According to hybrid DFT (HSE06), RbLiMnBr4 in P21/m has a computed smallest direct band-gap energy E_g,dir of 4.72 eV.
According to hybrid DFT (HSE06), BaGdZn3GaO7 in P63mc has a computed smallest direct band-gap energy E_g,dir of 3.88 eV.
At the r2SCAN+U level, LuCo2CmO6 in Pmc21 shows a computed smallest direct band-gap energy E_g,dir of 1.34 eV and a computed band gap with SOC of 0.75 eV.
At the r2SCAN+rVV10 level, TaOSe in P21/c shows a computed smallest direct band-gap energy E_g,dir of 0.10 eV and a computed band gap with SOC of 0.05 eV.